crystal & symmetry & system & functional & calculated smallest direct gap [eV] \\
\hline
AlIn6GaN8 & P3m1, no. 156 & with the lattice vectors of ScIn6GaN8 & HISS & 1.659 \\